Relaxed structures from a DFT study of these cases:
- a 2-atom Mn cluster on bare θ-TaN(0001), ending in Ta
- a single Mn adatom on bare θ-TaN(0001), ending in Ta
- a 3-atom Mn cluster on bare θ-TaN(0001), ending in Ta
- a 4-atom Mn cluster on bare θ-TaN(0001), ending in Ta
- a 5-atom Mn cluster on bare θ-TaN(0001), ending in Ta
- a 6-atom Mn cluster on bare θ-TaN(0001), ending in Ta

They can include metastable forms and reference structures, such as a clean host or a free molecule. Learned potentials proposed many of the starting structures, and made any amorphous part.

A slab (Mn6N36Ta48, net moment 3.9 μB), relaxed in PBEsol with the first 36 atoms held:
90
Lattice="10.1499 0 0 -5.0749 8.79 0 0 0 27.1" pbc="T T F"
Ta 0 0 2
Ta 5.075 0 2
Ta 2.537 1.465 2
Ta 7.612 1.465 2
Ta 0 2.93 2
Ta 5.075 2.93 2
Ta -2.538 4.395 2
Ta 2.537 4.395 2
Ta 0 5.86 2
Ta 5.075 5.86 2
Ta -2.538 7.325 2
Ta 2.537 7.325 2
N 3.383 0 3.44
N 8.458 0 3.44
N 0.846 1.465 3.44
N 5.921 1.465 3.44
N -1.692 2.93 3.44
N 3.383 2.93 3.44
N 0.846 4.395 3.44
N 5.921 4.395 3.44
N -1.692 5.86 3.44
N 3.383 5.86 3.44
N -4.229 7.325 3.44
N 0.846 7.325 3.44
Ta 0 0 4.88
Ta 5.075 0 4.88
Ta 2.537 1.465 4.88
Ta 7.612 1.465 4.88
Ta 0 2.93 4.88
Ta 5.075 2.93 4.88
Ta -2.538 4.395 4.88
Ta 2.537 4.395 4.88
Ta 0 5.86 4.88
Ta 5.075 5.86 4.88
Ta -2.538 7.325 4.88
Ta 2.537 7.325 4.88
N 3.384 0 6.318
N 8.46 0.003 6.317
N 0.846 1.465 6.32
N 5.92 1.464 6.319
N -1.692 2.931 6.318
N 3.384 2.926 6.316
N 0.842 4.394 6.316
N 5.921 4.392 6.317
N -1.693 5.859 6.319
N 3.383 5.86 6.311
N -4.228 7.328 6.317
N 0.843 7.324 6.317
Ta 2.536 4.393 7.741
Ta 5.077 5.861 7.746
Ta 2.537 7.328 7.746
Ta 0.003 0.006 7.761
Ta 2.539 1.464 7.762
Ta 7.612 1.466 7.759
Ta -0.002 2.931 7.762
Ta 5.077 2.925 7.759
Ta 7.611 4.393 7.76
Ta -0.006 5.86 7.758
Ta -2.537 7.326 7.759
Ta -0.001 8.788 7.76
N 3.383 5.859 9.134
N 8.462 0.015 9.164
N 0.85 1.473 9.175
N 5.918 1.453 9.17
N 3.391 2.909 9.163
N 8.448 2.942 9.177
N 0.824 4.391 9.163
N 5.926 4.383 9.168
N -1.701 5.851 9.17
N -4.218 7.336 9.164
N 0.833 7.324 9.168
N -1.677 8.788 9.177
Ta 2.544 1.449 10.64
Ta 7.609 1.482 10.627
Ta -0.018 2.928 10.64
Ta 5.069 2.905 10.63
Ta 2.525 4.374 10.57
Ta 7.6 4.403 10.642
Ta -0.019 5.843 10.63
Ta 5.08 5.866 10.601
Ta -2.521 7.331 10.627
Ta 2.54 7.333 10.601
Ta 0.013 8.783 10.642
Ta 0.006 0.011 10.667
Mn 4.193 4.659 12.666
Mn 1.936 5.96 12.666
Mn 5.687 7.15 12.693
Mn 3.347 8.502 12.693
Mn 1.931 3.342 12.827
Mn 3.756 6.508 14.005

A slab (Mn6N36Ta48, net moment 8.8 μB), relaxed in PBEsol with the first 36 atoms held:
90
Lattice="10.1499 0 0 -5.0749 8.79 0 0 0 27.1" pbc="T T F"
Ta 0 0 2
Ta 5.075 0 2
Ta 2.537 1.465 2
Ta 7.612 1.465 2
Ta 0 2.93 2
Ta 5.075 2.93 2
Ta -2.538 4.395 2
Ta 2.537 4.395 2
Ta 0 5.86 2
Ta 5.075 5.86 2
Ta -2.538 7.325 2
Ta 2.537 7.325 2
N 3.383 0 3.44
N 8.458 0 3.44
N 0.846 1.465 3.44
N 5.921 1.465 3.44
N -1.692 2.93 3.44
N 3.383 2.93 3.44
N 0.846 4.395 3.44
N 5.921 4.395 3.44
N -1.692 5.86 3.44
N 3.383 5.86 3.44
N -4.229 7.325 3.44
N 0.846 7.325 3.44
Ta 0 0 4.88
Ta 5.075 0 4.88
Ta 2.537 1.465 4.88
Ta 7.612 1.465 4.88
Ta 0 2.93 4.88
Ta 5.075 2.93 4.88
Ta -2.538 4.395 4.88
Ta 2.537 4.395 4.88
Ta 0 5.86 4.88
Ta 5.075 5.86 4.88
Ta -2.538 7.325 4.88
Ta 2.537 7.325 4.88
N 3.386 0.002 6.316
N 0.845 1.465 6.317
N 5.921 1.464 6.319
N 3.384 2.933 6.317
N 8.457 2.928 6.316
N 0.847 4.396 6.318
N 5.919 4.396 6.318
N -1.69 5.857 6.314
N 3.382 5.861 6.32
N 0.847 7.326 6.32
N 5.917 7.324 6.316
N 3.382 8.789 6.319
Ta -2.536 7.324 7.739
Ta 5.077 0.002 7.76
Ta 2.541 1.47 7.751
Ta 7.61 1.461 7.76
Ta 0.001 2.929 7.754
Ta 5.077 2.934 7.759
Ta -2.535 4.39 7.752
Ta 2.539 4.399 7.76
Ta 0.003 5.858 7.757
Ta 5.071 5.86 7.761
Ta 2.535 7.327 7.765
Ta 5.071 8.789 7.754
N -1.681 5.839 9.147
N 3.387 0.014 9.156
N 8.443 -0.001 9.173
N 0.845 1.477 9.159
N 5.929 1.472 9.18
N 3.393 2.948 9.163
N 8.451 2.911 9.161
N 0.855 4.401 9.165
N 5.925 4.393 9.165
N 3.368 5.863 9.184
N 0.852 7.317 9.185
N 5.909 7.318 9.159
Ta 10.125 0.008 10.631
Ta 2.522 1.519 10.625
Ta 7.613 1.47 10.64
Ta -0.011 2.944 10.614
Ta 5.077 2.938 10.626
Ta 2.516 4.408 10.639
Ta 7.6 4.377 10.606
Ta -0.005 5.849 10.627
Ta -2.546 7.313 10.567
Ta 2.537 7.312 10.645
Ta 5.074 0 10.658
Ta 5.062 5.848 10.651
Mn -2.727 8.685 12.541
Mn 0.65 1.43 12.729
Mn -2.955 6.051 12.743
Mn 4.224 1.338 12.777
Mn -0.683 7.438 12.81
Mn 5.331 7.498 12.782

A slab (Mn6N36Ta48, net moment 3.1 μB), relaxed in PBEsol with the first 36 atoms held:
90
Lattice="10.1499 0 0 -5.0749 8.79 0 0 0 27.1" pbc="T T F"
Ta 0 0 2
Ta 5.075 0 2
Ta 2.537 1.465 2
Ta 7.612 1.465 2
Ta 0 2.93 2
Ta 5.075 2.93 2
Ta -2.538 4.395 2
Ta 2.537 4.395 2
Ta 0 5.86 2
Ta 5.075 5.86 2
Ta -2.538 7.325 2
Ta 2.537 7.325 2
N 3.383 0 3.44
N 8.458 0 3.44
N 0.846 1.465 3.44
N 5.921 1.465 3.44
N -1.692 2.93 3.44
N 3.383 2.93 3.44
N 0.846 4.395 3.44
N 5.921 4.395 3.44
N -1.692 5.86 3.44
N 3.383 5.86 3.44
N -4.229 7.325 3.44
N 0.846 7.325 3.44
Ta 0 0 4.88
Ta 5.075 0 4.88
Ta 2.537 1.465 4.88
Ta 7.612 1.465 4.88
Ta 0 2.93 4.88
Ta 5.075 2.93 4.88
Ta -2.538 4.395 4.88
Ta 2.537 4.395 4.88
Ta 0 5.86 4.88
Ta 5.075 5.86 4.88
Ta -2.538 7.325 4.88
Ta 2.537 7.325 4.88
N 3.382 0.001 6.319
N 8.46 0.004 6.315
N 0.846 1.465 6.32
N 5.921 1.464 6.316
N -1.692 2.931 6.32
N 3.382 2.928 6.317
N 0.843 4.394 6.319
N 5.923 4.395 6.317
N -1.692 5.86 6.32
N 3.384 5.858 6.312
N -4.227 7.327 6.319
N 0.841 7.325 6.315
Ta 2.537 4.391 7.749
Ta 5.078 5.859 7.749
Ta 2.536 7.328 7.739
Ta 0.002 0.002 7.759
Ta 2.536 1.463 7.762
Ta 7.614 1.467 7.757
Ta 0 2.93 7.764
Ta 5.076 2.928 7.752
Ta -2.535 4.395 7.762
Ta -0.004 5.859 7.759
Ta -2.538 7.325 7.764
Ta -0.003 8.789 7.757
N 3.383 5.86 9.133
N 3.377 0.007 9.179
N 8.464 0.017 9.152
N 0.851 1.47 9.176
N 5.923 1.46 9.15
N -1.694 2.939 9.179
N 3.381 2.917 9.164
N 0.838 4.385 9.174
N 5.933 4.39 9.164
N -1.699 5.858 9.176
N -4.217 7.327 9.173
N 0.828 7.329 9.152
Ta 0.009 0.017 10.637
Ta 5.082 0.01 10.633
Ta 2.531 1.466 10.646
Ta 7.599 1.464 10.633
Ta -0.025 2.926 10.639
Ta 5.087 2.908 10.6
Ta -2.536 4.401 10.646
Ta 2.539 4.383 10.614
Ta -0.02 5.86 10.637
Ta 5.085 5.853 10.614
Ta -2.522 7.345 10.639
Ta 2.543 7.316 10.58
Mn 4.28 4.309 12.693
Mn 3.173 6.226 12.675
Mn 1.226 4.682 12.808
Mn 5.489 7.139 12.809
Mn 1.003 7.196 12.756
Mn 3.422 8.588 12.755

A slab (Mn6N36Ta48, net moment 14.6 μB), relaxed in PBEsol with the first 36 atoms held:
90
Lattice="10.1499 0 0 -5.0749 8.79 0 0 0 27.1" pbc="T T F"
Ta 0 0 2
Ta 5.075 0 2
Ta 2.537 1.465 2
Ta 7.612 1.465 2
Ta 0 2.93 2
Ta 5.075 2.93 2
Ta -2.538 4.395 2
Ta 2.537 4.395 2
Ta 0 5.86 2
Ta 5.075 5.86 2
Ta -2.538 7.325 2
Ta 2.537 7.325 2
N 3.383 0 3.44
N 8.458 0 3.44
N 0.846 1.465 3.44
N 5.921 1.465 3.44
N -1.692 2.93 3.44
N 3.383 2.93 3.44
N 0.846 4.395 3.44
N 5.921 4.395 3.44
N -1.692 5.86 3.44
N 3.383 5.86 3.44
N -4.229 7.325 3.44
N 0.846 7.325 3.44
Ta 0 0 4.88
Ta 5.075 0 4.88
Ta 2.537 1.465 4.88
Ta 7.612 1.465 4.88
Ta 0 2.93 4.88
Ta 5.075 2.93 4.88
Ta -2.538 4.395 4.88
Ta 2.537 4.395 4.88
Ta 0 5.86 4.88
Ta 5.075 5.86 4.88
Ta -2.538 7.325 4.88
Ta 2.537 7.325 4.88
N 0.841 1.465 6.314
N 5.923 1.467 6.311
N -1.692 2.931 6.316
N 3.384 2.933 6.311
N 0.844 4.395 6.316
N 5.922 4.397 6.314
N -1.694 5.862 6.32
N 3.384 5.86 6.316
N -4.227 7.325 6.32
N 0.848 7.321 6.314
N -1.694 8.787 6.314
N 3.384 8.788 6.316
Ta 2.534 1.467 7.739
Ta 0.004 8.788 7.74
Ta 7.614 1.465 7.754
Ta -0.001 2.928 7.761
Ta 5.078 2.936 7.751
Ta -2.536 4.396 7.758
Ta 2.536 4.396 7.755
Ta -0.002 5.857 7.759
Ta 5.075 5.862 7.758
Ta -2.537 7.327 7.775
Ta 2.536 7.323 7.761
Ta 5.073 8.787 7.759
N 5.934 1.485 9.143
N 3.394 2.952 9.144
N 5.913 4.383 9.147
N 3.389 0.01 9.153
N 0.822 1.472 9.163
N 8.462 2.913 9.168
N 0.849 4.379 9.162
N -1.698 5.87 9.186
N 3.366 5.855 9.169
N -4.218 7.325 9.186
N 0.863 7.308 9.163
N 3.368 8.785 9.162
Ta 5.112 0.02 10.562
Ta 2.536 1.507 10.562
Ta 7.621 1.452 10.623
Ta 5.068 2.917 10.638
Ta 2.521 4.396 10.625
Ta 7.592 4.397 10.607
Ta 0.002 5.835 10.638
Ta 5.087 5.844 10.608
Ta 5.052 8.78 10.638
Ta -0.035 2.924 10.655
Ta 2.55 7.292 10.655
Ta -2.502 7.388 10.768
Mn 3.824 0.768 12.514
Mn 1.279 0.809 12.697
Mn -1.771 5.611 12.67
Mn 5.737 7.142 12.668
Mn 0.034 7.373 12.696
Mn -2.243 7.853 13.438

A slab (Mn6N36Ta48, net moment 13.5 μB), relaxed in r2SCAN+rVV10 with the first 36 atoms held:
90
Lattice="10.1499 0 0 -5.0749 8.79 0 0 0 27.1" pbc="T T F"
Ta 0 0 2
Ta 5.075 0 2
Ta 2.537 1.465 2
Ta 7.612 1.465 2
Ta 0 2.93 2
Ta 5.075 2.93 2
Ta -2.538 4.395 2
Ta 2.537 4.395 2
Ta 0 5.86 2
Ta 5.075 5.86 2
Ta -2.538 7.325 2
Ta 2.537 7.325 2
N 3.383 0 3.44
N 8.458 0 3.44
N 0.846 1.465 3.44
N 5.921 1.465 3.44
N -1.692 2.93 3.44
N 3.383 2.93 3.44
N 0.846 4.395 3.44
N 5.921 4.395 3.44
N -1.692 5.86 3.44
N 3.383 5.86 3.44
N -4.229 7.325 3.44
N 0.846 7.325 3.44
Ta 0 0 4.88
Ta 5.075 0 4.88
Ta 2.537 1.465 4.88
Ta 7.612 1.465 4.88
Ta 0 2.93 4.88
Ta 5.075 2.93 4.88
Ta -2.538 4.395 4.88
Ta 2.537 4.395 4.88
Ta 0 5.86 4.88
Ta 5.075 5.86 4.88
Ta -2.538 7.325 4.88
Ta 2.537 7.325 4.88
N 3.384 0.002 6.327
N 8.457 -0.001 6.327
N 0.848 1.463 6.324
N 5.921 1.464 6.327
N 3.383 2.929 6.326
N 8.456 2.927 6.322
N 0.848 4.397 6.321
N 5.92 4.396 6.323
N -1.692 5.861 6.322
N 3.382 5.861 6.326
N -4.23 7.325 6.325
N 0.846 7.327 6.326
Ta 5.075 0.002 7.774
Ta 2.54 1.466 7.774
Ta 7.61 1.46 7.773
Ta 0.001 2.929 7.755
Ta 5.074 2.93 7.767
Ta -2.537 4.393 7.759
Ta 2.539 4.397 7.767
Ta 0 5.862 7.762
Ta 5.074 5.861 7.768
Ta -2.536 7.327 7.767
Ta 2.536 7.327 7.775
Ta 5.075 8.788 7.768
N 3.381 0.01 9.2
N 8.451 -0.001 9.198
N 0.844 1.471 9.179
N 5.926 1.472 9.199
N 3.383 2.939 9.195
N 8.453 2.911 9.173
N 0.858 4.404 9.169
N 5.928 4.394 9.174
N -1.69 5.851 9.177
N 3.368 5.862 9.197
N 0.847 7.318 9.196
N 5.918 7.32 9.187
Ta -0.006 2.96 10.595
Ta 5.084 2.951 10.634
Ta 7.606 4.367 10.62
Ta 0 5.838 10.63
Ta 5.056 5.838 10.648
Ta 5.096 0.005 10.682
Ta 10.137 0.003 10.665
Ta 2.505 1.505 10.675
Ta 7.624 1.47 10.685
Ta 2.522 4.401 10.666
Ta -2.541 7.322 10.652
Ta 2.523 7.303 10.668
Mn -3.166 5.953 12.84
Mn 4.357 1.411 12.886
Mn 0.191 1.516 12.867
Mn -0.54 7.416 12.94
Mn 4.728 7.471 12.938
Mn -2.91 8.672 12.934

A slab (Mn6N36Ta48, net moment 9.6 μB), relaxed in RPBE with the first 36 atoms held:
90
Lattice="10.1499 0 0 -5.0749 8.79 0 0 0 27.1" pbc="T T F"
Ta 0 0 2
Ta 5.075 0 2
Ta 2.537 1.465 2
Ta 7.612 1.465 2
Ta 0 2.93 2
Ta 5.075 2.93 2
Ta -2.538 4.395 2
Ta 2.537 4.395 2
Ta 0 5.86 2
Ta 5.075 5.86 2
Ta -2.538 7.325 2
Ta 2.537 7.325 2
N 3.383 0 3.44
N 8.458 0 3.44
N 0.846 1.465 3.44
N 5.921 1.465 3.44
N -1.692 2.93 3.44
N 3.383 2.93 3.44
N 0.846 4.395 3.44
N 5.921 4.395 3.44
N -1.692 5.86 3.44
N 3.383 5.86 3.44
N -4.229 7.325 3.44
N 0.846 7.325 3.44
Ta 0 0 4.88
Ta 5.075 0 4.88
Ta 2.537 1.465 4.88
Ta 7.612 1.465 4.88
Ta 0 2.93 4.88
Ta 5.075 2.93 4.88
Ta -2.538 4.395 4.88
Ta 2.537 4.395 4.88
Ta 0 5.86 4.88
Ta 5.075 5.86 4.88
Ta -2.538 7.325 4.88
Ta 2.537 7.325 4.88
N 3.385 0.002 6.347
N 0.846 1.464 6.346
N 5.92 1.463 6.348
N 3.383 2.932 6.346
N 8.457 2.927 6.344
N 0.847 4.396 6.345
N 5.919 4.396 6.345
N -1.691 5.859 6.342
N 3.382 5.861 6.349
N 0.847 7.327 6.349
N 5.918 7.325 6.346
N 3.383 8.789 6.348
Ta 5.076 0.001 7.818
Ta 2.54 1.468 7.811
Ta 7.61 1.461 7.815
Ta 0.001 2.928 7.805
Ta 5.075 2.931 7.812
Ta 2.539 4.397 7.814
Ta 7.613 4.392 7.803
Ta 0.002 5.86 7.809
Ta 5.073 5.861 7.815
Ta -2.536 7.325 7.802
Ta 2.536 7.327 7.821
Ta 5.074 8.789 7.813
N 0.846 1.473 9.246
N 8.45 2.913 9.242
N 0.854 4.401 9.245
N 5.923 4.394 9.244
N -1.685 5.842 9.23
N 5.915 7.32 9.25
N 3.384 0.012 9.252
N 8.448 0 9.262
N 5.928 1.47 9.265
N 3.388 2.943 9.251
N 3.371 5.862 9.27
N 0.851 7.32 9.269
Ta -0.012 2.948 10.709
Ta 5.079 2.947 10.726
Ta 7.603 4.374 10.708
Ta -0.002 5.844 10.728
Ta -2.537 7.312 10.706
Ta 5.081 0.002 10.779
Ta 10.128 0.007 10.757
Ta 2.52 1.506 10.752
Ta 7.613 1.468 10.757
Ta 2.518 4.404 10.753
Ta 5.061 5.847 10.754
Ta 2.532 7.312 10.758
Mn -2.735 8.674 12.792
Mn 4.295 1.402 12.989
Mn 0.568 1.489 12.954
Mn -2.976 6.014 12.964
Mn -0.555 7.425 13.047
Mn 5.103 7.52 13.058

A slab (Mn6N36Ta48, net moment 19.1 μB), relaxed in r2SCAN+rVV10 with the first 36 atoms held:
90
Lattice="10.1499 0 0 -5.0749 8.79 0 0 0 27.1" pbc="T T F"
Ta 0 0 2
Ta 5.075 0 2
Ta 2.537 1.465 2
Ta 7.612 1.465 2
Ta 0 2.93 2
Ta 5.075 2.93 2
Ta -2.538 4.395 2
Ta 2.537 4.395 2
Ta 0 5.86 2
Ta 5.075 5.86 2
Ta -2.538 7.325 2
Ta 2.537 7.325 2
N 3.383 0 3.44
N 8.458 0 3.44
N 0.846 1.465 3.44
N 5.921 1.465 3.44
N -1.692 2.93 3.44
N 3.383 2.93 3.44
N 0.846 4.395 3.44
N 5.921 4.395 3.44
N -1.692 5.86 3.44
N 3.383 5.86 3.44
N -4.229 7.325 3.44
N 0.846 7.325 3.44
Ta 0 0 4.88
Ta 5.075 0 4.88
Ta 2.537 1.465 4.88
Ta 7.612 1.465 4.88
Ta 0 2.93 4.88
Ta 5.075 2.93 4.88
Ta -2.538 4.395 4.88
Ta 2.537 4.395 4.88
Ta 0 5.86 4.88
Ta 5.075 5.86 4.88
Ta -2.538 7.325 4.88
Ta 2.537 7.325 4.88
N 3.384 0.001 6.324
N 8.459 0 6.325
N 0.845 1.465 6.326
N 5.922 1.461 6.32
N -1.69 2.928 6.322
N 3.378 2.929 6.32
N 0.845 4.396 6.325
N 5.921 4.396 6.316
N -1.69 5.861 6.322
N 3.38 5.86 6.322
N -4.23 7.328 6.322
N 0.846 7.325 6.326
Ta 5.074 2.928 7.749
Ta -0.001 0.001 7.772
Ta 2.536 1.465 7.773
Ta 7.614 1.463 7.77
Ta 0.001 2.93 7.773
Ta -2.535 4.395 7.759
Ta 2.534 4.396 7.77
Ta 0.001 5.86 7.772
Ta 5.073 5.862 7.759
Ta -2.537 7.326 7.767
Ta 2.536 7.326 7.774
Ta 0.001 8.789 7.773
N 5.925 4.403 9.142
N 3.383 -0.001 9.189
N 8.453 0.006 9.189
N 0.842 1.474 9.199
N 5.934 1.467 9.176
N 3.378 2.943 9.176
N 8.453 2.922 9.184
N 0.853 4.393 9.189
N -1.694 5.853 9.18
N 3.379 5.852 9.184
N 0.855 7.327 9.2
N 5.915 7.32 9.18
Ta 5.092 2.959 10.569
Ta 7.593 4.371 10.628
Ta 5.063 5.831 10.628
Ta 5.086 0.007 10.674
Ta 10.133 0.002 10.672
Ta 2.536 1.478 10.671
Ta 7.612 1.468 10.673
Ta -0.019 2.944 10.664
Ta 2.541 4.396 10.673
Ta 0.01 5.846 10.671
Ta -2.549 7.305 10.658
Ta 2.559 7.316 10.664
Mn 0.971 1.336 12.877
Mn 4.434 1.86 12.858
Mn -1.647 5.86 12.851
Mn -4.251 7.364 12.852
Mn 0.672 7.366 12.876
Mn -1.844 8.524 12.945

A slab (Mn6N36Ta48, net moment 22.6 μB), relaxed in RPBE with the first 36 atoms held:
90
Lattice="10.1499 0 0 -5.0749 8.79 0 0 0 27.1" pbc="T T F"
Ta 0 0 2
Ta 5.075 0 2
Ta 2.537 1.465 2
Ta 7.612 1.465 2
Ta 0 2.93 2
Ta 5.075 2.93 2
Ta -2.538 4.395 2
Ta 2.537 4.395 2
Ta 0 5.86 2
Ta 5.075 5.86 2
Ta -2.538 7.325 2
Ta 2.537 7.325 2
N 3.383 0 3.44
N 8.458 0 3.44
N 0.846 1.465 3.44
N 5.921 1.465 3.44
N -1.692 2.93 3.44
N 3.383 2.93 3.44
N 0.846 4.395 3.44
N 5.921 4.395 3.44
N -1.692 5.86 3.44
N 3.383 5.86 3.44
N -4.229 7.325 3.44
N 0.846 7.325 3.44
Ta 0 0 4.88
Ta 5.075 0 4.88
Ta 2.537 1.465 4.88
Ta 7.612 1.465 4.88
Ta 0 2.93 4.88
Ta 5.075 2.93 4.88
Ta -2.538 4.395 4.88
Ta 2.537 4.395 4.88
Ta 0 5.86 4.88
Ta 5.075 5.86 4.88
Ta -2.538 7.325 4.88
Ta 2.537 7.325 4.88
N 3.383 0.001 6.344
N 8.459 0.001 6.344
N 0.847 1.466 6.345
N 5.921 1.465 6.344
N -1.692 2.93 6.344
N 3.382 2.93 6.344
N 0.845 4.396 6.344
N 5.92 4.394 6.344
N -1.692 5.859 6.344
N 3.383 5.86 6.343
N -4.23 7.325 6.344
N 0.846 7.324 6.345
Ta 0 0.001 7.811
Ta 5.075 -0.001 7.812
Ta 2.538 1.466 7.814
Ta 7.611 1.465 7.812
Ta 0.001 2.93 7.812
Ta 5.074 2.929 7.81
Ta 2.537 4.396 7.81
Ta 7.611 4.394 7.811
Ta 0.001 5.859 7.812
Ta 5.074 5.86 7.809
Ta -2.538 7.325 7.809
Ta 2.537 7.326 7.812
N 3.386 0.001 9.241
N 3.378 2.946 9.245
N 8.455 2.932 9.242
N 0.853 4.395 9.241
N 5.913 4.393 9.239
N 5.92 7.32 9.248
N 3.385 8.788 9.235
N 0.849 1.477 9.262
N 5.926 1.467 9.255
N -1.7 5.852 9.255
N 3.38 5.857 9.252
N 0.857 7.323 9.254
Ta 7.634 1.469 10.74
Ta 5.062 2.939 10.728
Ta -0.012 2.952 10.736
Ta 2.533 4.404 10.742
Ta 7.588 4.365 10.738
Ta 0.001 5.845 10.75
Ta 5.063 5.848 10.729
Ta -2.54 7.317 10.74
Ta 2.566 7.325 10.741
Ta -0.006 0.009 10.751
Ta 2.553 1.484 10.76
Ta 0.007 8.785 10.752
Mn 0.918 1.361 12.889
Mn 5.896 1.371 12.926
Mn -1.65 5.962 12.926
Mn 0.697 7.289 12.939
Mn -4.162 7.46 12.921
Mn -1.724 8.755 13.021
